Calculated properties

single Pb atom adsorbed on monolayer 1T-PtSe2; r2SCAN+rVV10 (remark: may depend on the cell and k-mesh); distance to the nearest Se atom (at its lowest site): 2.87 Å; height above the clean surface's outermost atom (at its lowest site): 1.97 Å; Bader charge (at its lowest site): 0.75 e; magnitude of its Hirshfeld spin moment (at its lowest site): 0.24 μB